DFT results

r²SCAN+rVV10 run on Rb2Zn2AsP [P-6m2, no. 187] finished: net spin moment = 0.00 μB/atom